According to r²SCAN, KLiCN2 (P2/c, monoclinic) has a conduction-band effective mass at 2° from the c axis of 0.76 m_0, a conduction-band effective mass 2° off the bc-plane normal of 0.94 m_0 and an electron m* (∥ b) of 1.3 m_0.

At the r²SCAN level, rubidium lanthanum neptunium oxide (Rb3La3NpO8) (R-3m, rhombohedral) shows a cell volume per atom of 20.7 A^3/atom.

At the r²SCAN level, intermetallic ScAgAlSn (Pmmm, orthorhombic) shows a calculated bandgap of 0.00 eV.

At the r2SCAN+rVV10 level, Ag2HgGeSe3S (Cm, monoclinic) shows a formation energy relative to the convex hull of 24 meV/atom, an E_coh of 3.02 eV/atom, a mass density of 6.30 g cm⁻³ and an E_form (SOC) of -0.235 eV/atom.

According to HSE, lithium scandium tetrafluoride (LiScF4) (I41/a, tetragonal) has a calculated Eg^dir of 8.89 eV and a calculated fundamental gap including spin–orbit effects of 8.83 eV.

According to r²SCAN, silver palladium gallium oxide (Ag3Pd3GaO8) (C2/m, monoclinic) has an average partial charge on silver by Bader partitioning of 0.58 e, an average partial charge on palladium by Bader partitioning of 1.34 e, an average partial charge on gallium by Bader partitioning of 1.96 e and an average partial charge on oxygen by Bader partitioning of -0.97 e.

According to r2SCAN+rVV10 shifted to the HSE06 gap, K2NaAs (P63/mmc) has an index of refraction at 589 nm for light polarized perpendicular to the c-axis of 3.05 and a n (E ∥ c, λ = 589 nm) of 3.17.

At the r2SCAN+rVV10 level, francium copper neptunium selenide (FrCuNpSe3) (Cmcm, orthorhombic) shows a me* along a of 2.0 m_0 and a me* along c of 4.1 m_0.

According to r2SCAN+rVV10, C8H13CdCl2N5O4 (P-1, triclinic) has a rigidity modulus of 7.7 GPa, a tensile modulus of 20.8 GPa, a Poisson's ratio of 0.34, a mass density of 2.15 g cm⁻³, a K of 20.9 GPa and a universal elastic anisotropy (AU) of 1.4.

According to r2SCAN+U, MnCrSbF6 (C2/c, monoclinic) has a formation energy of -2.40 eV/atom.

At the r²SCAN level, Y5Pd4Si6 (Immm) shows a rigidity modulus of 68.2 GPa, a tensile modulus of 171 GPa, a Poisson's ratio of 0.26, a mass density of 6.11 g cm⁻³, a K of 117 GPa and a universal elastic anisotropy (AU) of 0.08.

At the r²SCAN level, AuSiF6 (P-1, triclinic) shows a bulk modulus divided by modulus of rigidity of 2.22, a longitudinal sound velocity vL of 2.92 km s⁻¹, a shear sound velocity of 1.55 km s⁻¹, a Debye sound velocity vD of 1.73 km s⁻¹, a θD of 222 K and a lower limit of lattice thermal conductivity of 0.62 W/m-K.

At the r2SCAN+rVV10 level, rubidium bismuth cadmium telluride (RbBiCdTe3) (P21/m, monoclinic) shows a formation energy of -0.65 eV/atom.

At the r2SCAN+rVV10 level, cesium yttrium bismuth sulfide (Cs2Y2Bi2S) (I4/mmm, tetragonal) shows a rigidity modulus of 14.0 GPa, a tensile modulus of 35.9 GPa, a Poisson's ratio of 0.28, a mass density of 5.49 g cm⁻³, a K of 24.9 GPa and a universal elastic anisotropy (AU) of 7.1.

According to r²SCAN, the 121Sb Mössbauer effect in La8Si5Sb (I-4, tetragonal) has a δ(Sb) relative to InSb of 1.13 mm/s, a signed quadrupole coupling constant (QCC) of Sb of -2.70 mm/s, a principal component of the electric field gradient at the antimony site of 6.17 ×10²¹ V/m² and a ηQ(Sb) of 0.00.

At the r²SCAN level, CsEuTe3O8 (P-1, triclinic) shows an average partial charge on cesium by Bader partitioning of 0.90 e, an average partial charge on europium by Bader partitioning of 2.19 e, an average partial charge on tellurium by Bader partitioning of 2.35 e and an average partial charge on oxygen by Bader partitioning of -1.26 e.

According to r2SCAN+rVV10 shifted to the HSE06 gap, YICl2 (C2/m) has an energy at which direct absorption first reaches 1 per micrometre of 4.65 eV, a calculated onset energy in excess of the band gap Eg of 0.27 eV, an energy at which direct absorption first reaches 10 per micrometre of 4.73 eV, a linear absorption coefficient (direct transitions, 589 nm) of 0.00 per μm and a limiting efficiency of a 0.5-micrometre-thick solar cell based on the direct absorption spectrum of 0.0 %.

At the r²SCAN level, Cu2(SO4)3 (C2/c, monoclinic) shows a r2SCAN gap without SOC of 0.67 eV.

According to r2SCAN shifted to the HSE06 gap, apatite-type Sr10(PO4)6S has a refractive index n (λ → ∞) of 1.69, a high-frequency dielectric constant ε∞ of 2.87, an index of refraction at 589 nm of 1.71, a long-wavelength refractive-index anisotropy of 0.010, a birefringence (λ = 589 nm) of 0.013 and an Abbe number of 56.

According to r²SCAN, Ba2Pd(AsO4)2 (C2/m) has a number of electrons in occupied 4p states per As atom of 1.2, a band center ε_4p − E_VBM of occupied As states of -5.29 eV, a number of electrons in occupied 2p states per O atom of 5.0 and a band center ε_2p − E_VBM of occupied O states of -3.13 eV.

At the r2SCAN with spin–orbit coupling level, lanthanum manganese tin germanide (LaMn6Sn4Ge2) (P6/mmm, hexagonal) shows a magnetocrystalline anisotropy coefficient of -0.90 MJ/m³, an E_MCA of -0.24 meV per magnetic atom and a μ₀M_spin of 1.02 T.

According to r²SCAN, intermetallic Ba3In2Sn9 (Immm, orthorhombic) has a principal component of the electric field gradient at the indium site of 7.11 ×10²¹ V/m², a ηQ(In) of 0.18, an absolute value of the nuclear quadrupole coupling constant of indium of 133 MHz and a highest In NQR frequency of 22.1 MHz.

At the r²SCAN level, magnesium rhodium arsenide (MgRhAs) (P-62m, hexagonal) shows a ρλ along the worst axis of 87.1 ×10⁻¹⁶ Ω m².

According to r²SCAN, Pd2GeO6 (Pnnm, orthorhombic) has a r2SCAN gap without SOC of 0.53 eV.